Simulation summary

Within CAM-B3LYP, Ge substituting for Be in wurtzite BeO [P63mc] (1 in 36) is found to have a calculated width of the largest electronic gap close to EF of 8.088 eV and a calculated energy separation between the highest filled and lowest empty states of 8.088 eV. In the lab, undoped BeO (P63mc) shows a band gap of 10.5 eV.
A neutral I-on-Cl antisite in NbCl2I2 [Immm] (40-atom cell) was studied in evGW@r²SCAN, where its calculated width of the largest electronic gap close to EF equals 2.267 eV and its calculated energy separation between the highest filled and lowest empty states equals 2.267 eV.
Within HSE, a Pb atom occupying a Cd lattice site (Pb_Cd) in Sr2PbO4-type Cd2SnO4 (1 in 8) is found to have a calculated width of the largest electronic gap close to EF of 1.797 eV and a calculated energy separation between the highest filled and lowest empty states of 1.797 eV.
A neutral O vacancy defect (Vac_O) (next to 1 Mg, 2 Sn and 1 Zn) in MgZn3Sn2O8 (magnesium zinc tin oxide) [C2/m, #12] (28-atom cell) was studied in HSE, where its calculated width of the largest electronic gap close to EF equals 1.976 eV and its calculated energy separation between the highest filled and lowest empty states equals 1.976 eV.